First-principles data

formula & space group & system & functional & remark & result \\
\hline
AlAsInSb & R3m & P at the As position, 1/7 substitution & PBE+D3 & - & energy of substitution 0.0 eV \\
C₆Cs₂IrLiN₆ & Fm3̄m & Rb at the Cs position, 1/4 substitution & LDA & doubtful: it includes the strain energy of another functional's geometry & energy of substitution 0.5 eV \\
HfS₄Sn(110) & I4₁/a & 6.6 Å thick layer & PBE & - & surface energy γ 0.5 J/m² \\
α-CdSO4 & Pmn21 & In substituting for Cd, 1 in 4 & PBE & - & energy of substitution 0.8 eV \\